Calculated properties

We ran r2SCAN+rVV10 on (N_Se–V_Se) pair, both in one Se plane, in free-standing trigonal-prismatic (2H) monolayer WSe2 (remark: not checked against measurements) and found that its complex binding energy (isolated defects minus complex) for neutral defects is 0.05 eV.